With PBEsol, we obtain for Se on C's site in C in Fd-3m (charge +1, 1 unpaired electron) (remark: from a small supercell, whose images affect the defect strongly) a Se–C distance to the 2 nearest C neighbors of 1.80 Å, a longitudinal force constant ΦL(Se–C) for the 2 C atoms nearest to Se of 18.3 eV/Å², a Se–C distance (3rd nearest C atom) of 1.82 Å, a Se–C stretching force constant for the 3rd nearest C atom of 11.5 eV/Å², a distance between Se and its 4th closest C neighbour of 1.83 Å and a spring constant along the line from selenium to the 4th closest carbon atom of 18.3 eV/Å².